Calculated properties

| Formula | Functional | Remark | Result |
|---|---|---|---|
| Fm-3m LiF(100) on I41/amd TiO2(112) | r2SCAN+rVV10 | - | work of separation (WoS) 0.397 J/m^2; closest atomic contact across the interface 1.93 angstrom; interface dipole -1.41 eV |
| rhombohedral CuInO2 (01-12) with a tetragonal YPO4 (100) overlayer | r2SCAN+rVV10 | - | work of separation (WoS) 1.27 J/m^2; closest atomic contact across the interface 2.24 angstrom; interface dipole 0.512 eV |
| Pm-3m PrCd(110) on R-3c LaAlO3(10-14) | r2SCAN+rVV10 | this method failed a lab check: work of separation | work of separation (WoS) 2.07 J/m^2 |
| hexagonal BaAgSb (0001) with a cubic SrF2 (111) overlayer | r2SCAN+rVV10 | - | work of separation (WoS) 0.288 J/m^2; closest atomic contact across the interface 2.66 angstrom; interface dipole 0.0195 eV |